PBE0@PBE predicts that orthorhombic SnGeN2 [Ima2, no. 46] (+1% biaxial strain in the (001) plane, other dimensions held) (remark: doubtful: the step to a band edge, which was taken from another method's bands, may not hold here) has a computed band gap of 2.21 eV.
GGA-PBE predicts that orthorhombic Sr2Zr2OSe5 [Amm2, no. 38] has a density of 4.664 g/cm³, a mean distance to the nearest neighbour of 2.600 Å, a lattice constant a of 6.272 Å, a lattice constant b of 7.202 Å, a lattice constant c of 12.12 Å and a mean distance from the O site to its 2 nearest neighbours of 1.987 Å.
GGA-PBEsol gives a sheet of BiSbSeTe2 a lowest optical phonon at the zone centre (negative if imaginary) of 43.51 cm⁻¹.
GGA-PBEsol gives TaNbSe5 [Amm2] a density of states within about 0.2 eV of the Fermi level of 0.613 states/eV per atom.
PBE+D3 predicts that a free-standing 2D crystal of SnS2 has a hole mass (harmonic mean over directions) of 0.432 m_e.
MACE-MPA-0 (machine-learned potential) predicts that Ti3VO8 [C2/m] (remark: without LO-TO splitting) has a highest zone-center phonon of 740 cm⁻¹.
GGA-PBEsol predicts that hexagonal HfNi6Ge3Si3 [P-6m2, no. 187] (-2.25% biaxial strain in the (0001) plane) has a lattice constant a of 4.854 Å, a lattice constant c of 7.760 Å, a density of 8.732 g/cm³, a mean distance to the nearest neighbour of 2.411 Å, a shortest distance from Si to its first shell of neighbours of 2.370 Å and a longest distance from Si to its first shell of neighbours of 2.656 Å.
SCAN predicts that cubic Hf4Ni7Ge6 [Im-3m, no. 229] (+4.5% biaxial strain in the (001) plane) has a density of states within about 0.4 eV of the Fermi level of 0.670 states/eV per atom.